DFT results

Formula; Symmetry; Theory; Remark; net magnetic moment μ [μB per atom]
cubic Li2CdGe; F-43m, #216; r2SCAN; -; 0.00
tetragonal Li2PtAu; I4/mmm, #139; r²SCAN+rVV10; -; 0.00
tetragonal LiTlSe; P4/nmm, #129; LDA; -; 0.00
trigonal LiNb2Se4; P-3m1, #164; r²SCAN+D4; -; 0.00
monoclinic Ge3F8; C2/m, #12; r2SCAN; -; 0.00
tetragonal zirconium chloronitride; P4/nmm, #129; r²SCAN+D4; -; 0.00
orthorhombic SrTa2S4; Pmm2, #25; r2SCAN; -; 0.00
Ga4GeS4; I-4; r²SCAN+rVV10; -; 0.00
tetragonal SrZn4; I4/mmm, #139; r2SCAN; -; 0.00
rhombohedral Na2Ag2I; R-3m, #166; r²SCAN+rVV10; -; 0.00
monoclinic La2CoFeO6; C2/m, #12; r²SCAN+U; -; 0.50
Rb4KF5; I4/m; r2SCAN; -; 0.00
rhombohedral Li3Al2Nb3O12; R-3, #148; r2SCAN; -; 0.00
orthorhombic FeP3; Pnma, #62; r2SCAN; -; 0.00
hexagonal Rh4PbBi; P-6m2, #187; r2SCAN; -; 0.00
tetragonal Li4PdH4; I4/mmm, #139; r2SCAN; -; 0.00
rhombohedral Bi2SeBr; R-3m, #166; r²SCAN+rVV10; -; 0.00
BiTeI; P-3m1; optB86b-vdW; -; 0.00
IBr; Cmcm; r2SCAN; -; 0.00
orthorhombic dicalcium cuprate; Immm, #71; r²SCAN+rVV10; -; 0.00
cubic antimony telluride iodide; F-43m, #216; r²SCAN+rVV10; -; 0.00
monoclinic Ac2MgHfO6; P2_1/c, #14; PBEsol; -; 0.00
orthorhombic Ho2CoGe6; Amm2, #38; r2SCAN; 4f moments left out; 0.00
Zr2BN; Cmcm; r²SCAN+rVV10; -; 0.00